- cubic In2Au (space group Fm-3m, #225), shear strain of +3.6% between the [001] and [110] directions: HISS (remark: doubtful) strain energy 3.177 meV atom⁻¹
- orthorhombic Sc4P3S (space group Cmmm, #65), under biaxial strain of +0.8% in the (100) plane: TM D(E) averaged from about 0.2 eV below to about 0.2 eV above EF 0.220 states/eV per atom
- tetragonal Zn4SSeTe2 (space group I-42m, #121): PET-MAD-S 1.6 (machine-learned potential) ΔEf -0.73 eV atom⁻¹
- orthorhombic PdIr5 (space group Cmmm, #65): DFT-r2SCAN volume per atom 14.4 Å^3/atom
- ZrW2CrC4 (space group R3m): DFT-r2SCAN volumetric mass density 10.86 g/cc, average distance from each atom to its closest neighbor 2.173 Å, length of lattice vector a 3.136 Å, c 30.12 Å, average nearest-neighbor distance at the 6-coordinate W site 2.189 Å
- triclinic Bi4Rh3CoP4 (space group P1, #1), under biaxial strain of -3% in the (100) plane: DFT-r2SCAN maximum first-shell P–neighbour separation r_max 2.345 Å, strain component in the direction normal to (100) 1.688 %
- GdSb2O4Cl (space group P4/mmm): PBEsol+SOC hole effective mass (harmonic mean over directions) 0.749 m0, highest spin moment of any atom 6.728 μ_B, largest single-atom μ_orb (magnitude) 0.017 μ_B
- Co9B2Ge4 (space group I-42m), +4.5% uniaxial strain along [001], other dimensions held: DFT-PBEsol D(E) averaged from about 0.4 eV below to about 0.4 eV above EF 0.894 states/eV per atom, degree of spin polarisation around EF -25.69 %, highest spin moment of any atom 0.637 μ_B, strain energy 17.82 meV atom⁻¹, uniaxial tensile stress (negative in compression) 12.19 GPa